Hf(NEtMe)4 adsorbed on a free monolayer of h-BN, molecular adsorption, coverage 0.74 nm⁻²; r2SCAN+rVV10; shortest nonbonded distance from adsorbate H to surface B 2.48 Å; largest change in Hf-N bond length on adsorption 0.019 Å